Computed values

Crystal, Space group, System, Functional, Remark, Substitutional energy [eV]
MnTa₂S₄Se₂, P3m1, "point defect Zr(Ta) (site 1 of 2), 1 in 8", rVV10, not the ground state, -0.73
Li7Mn5O12, P2/m, "Cr substituting for Mn (site 1 of 3), 1 in 10", DFT (r2SCAN), doubtful, -1.09
ordered CuIn₁.₅Ga₀.₅, P4̄m2, "point defect Sn(In) (site 2 of 3), 1 in 12", DFT (r2SCAN), -, 0.13
BaZnPb, P6₃/mmc, "point defect Cu(Zn), 1 in 8", DFT (PBEsol), -, 0.50
Nb3In, Pm-3n, "Re substituting for In, 1 in 8", DFT (PBEsol), doubtful, -0.98
VCoPtPd, I4̄m2, "point defect Rh(Co), 1 in 8", DFT (r2SCAN), doubtful, -0.33
Ba₃SrNb₂O₉, P3̄m1, "point defect Hf(Nb), 1 in 4", DFT (LDA), doubtful: it includes the strain energy of another functional's geometry, 0.72
Sr₅Ga₉, R3̄m, "point defect Y(Sr) (16-fold site), 1 in 10", DFT (r2SCAN), -, -0.31
PtAu₃, Pmm2, "point defect Pd(Au) (site 1 of 3), 1 in 24", PET-OMat-S (machine-learned potential), -, -0.25
Rb₂TaSCl₅, I4mm, "point defect N(S), 1 in 4", DFT (r2SCAN), -, 3.06
Sc₇P₃, P6₃mc, "point defect Nb(Sc) (site 1 of 3), 1 in 28", PET-OMAD-S (machine-learned potential), -, -0.05
Sn3Br2I4, P-3m1, "Ag substituting for Sn (next to 3 Br and 3 I), 1 in 12", DFT (LDA), doubtful: it includes the strain energy of another functional's geometry, 1.69
Ti₆Ru₅Ir, Immm, "point defect Mn(Ti) (next to 2 Ir and 6 Ru), 1 in 12", hybrid DFT (HSE06), -, 0.71
Sr₂CaCu₂, P4/mbm, "point defect Y(Ca), 1 in 6", hybrid DFT (HSE06), -, 0.30
B₄N₃P, Amm2, "point defect Si(P), 1 in 8", AM05, doubtful: it includes the strain energy of another functional's geometry, 2.50
rock-salt PbTe, Fm3̄m, "point defect Gd(Pb), 1 in 16", MACE-MPA-0 (machine-learned potential), -, -2.31